{"formula": "ordered GaTe0.5S0.5", "sg": "P63mc", "xc": "SCAN+rVV10", "remark": "doubtful: it includes the strain energy of another functional's geometry", "formation energy [eV/atom]": -0.5}